DFT results

Compound, Space group, System, Functional, Remark, Result
diamond (C), -, "complex of substitutional magnesium and substitutional sulfur, charge +1, spin 1/2, about C3v symmetry, nucleus: C with 4 C at 1.50 to 1.60 Å and 1 Mg at 1.95 Å, 1.59 Å from the atom with the most spin, mean of 3 alike", PBEsol on HSE06 geometries, -, ¹³C Fermi contact term a -2.18 MHz; b(¹³C) (where A∥ = a + 2b) 2.81 MHz; N↑ − N↓ in the atom's Voronoi cell 0.019 electrons
4H-SiC, P63mc, "N on C's site next to Si on C's site, 4H polytype, charge 0, spin 1/2, on the hexagonal site of C and the quasi-cubic site of C, about Cs symmetry, nucleus: C with 4 Si at 1.88 to 1.89 Å, 5.26 Å from the atom with the most spin", r2SCAN on HSE06 geometries, this charge is never the stable one; in a test radical the isotropic part was over 25% off the all-electron value, ¹³C Fermi contact term a 18.3 MHz; b(¹³C) (where A∥ = a + 2b) 0.17 MHz
α-Al2O3, R-3c, "C on O's site next to C on O's site, charge 0, spin 1, about C1 symmetry, nucleus: C with 1 C at 1.43 Å and 3 Al at 1.94 to 2.06 Å, part of the defect and with the most spin", DD-PBE0 on HSE06 geometries, -, ¹³C Fermi contact term a 18.0 MHz; b(¹³C) (where A∥ = a + 2b) -17.7 MHz; N↑ − N↓ in the atom's Voronoi cell 0.707 electrons
monoclinic HfO2, "P21/c, monoclinic", "complex of a carbon dopant on an oxygen site and a lanthanum dopant on a hafnium site, charge -2, spin 1/2, on the O site with 4 Hf at a mean 2.20 Å, about C1 symmetry, nucleus: C with 3 Hf at 2.15 to 2.20 Å and 1 La at 2.37 Å, part of the defect and with the most spin", PBEsol on HSE06 geometries, -, ¹³C Fermi contact term a 35.3 MHz; b(¹³C) (where A∥ = a + 2b) 54.5 MHz; N↑ − N↓ in the atom's Voronoi cell 0.654 electrons